Computed values

| Crystal | Space group | Case | Functional | Average volume per atom [Å³/atom] |
|---|---|---|---|---|
| Ta2MoGa | P4/mmm | - | GGA-PBEsol | 16.2 |
| orthorhombic K1 S1 Se1 Tl1 | Ima2 | +0.75% uniaxial deformation along [010] | r2SCAN meta-GGA | 28.2 |
| tetragonal Ca-Rh-Sn compound CaRhSn5 | P4/mmm | - | DFT-LDA | 23.1 |
| orthorhombic C2 Ge2 Sn1 | Imm2 | - | HSE06 hybrid DFT | 16.0 |
| tetragonal ScInN2 (scandium indium nitride) | P-4m2 | - | SevenNet-l3i5 (machine-learned potential) | 15.2 |
| PbSn2ZnS4 | Cm | +1.5% biaxial strain in the (100) plane | HSE06 hybrid DFT | 26.1 |
| orthorhombic Cs2SnP2 (cesium tin phosphide) | Ibam | - | r²SCAN+SOC | 37.7 |
| SrHfNb2O8 | C2/m | - | HSE12s+SOC | 16.8 |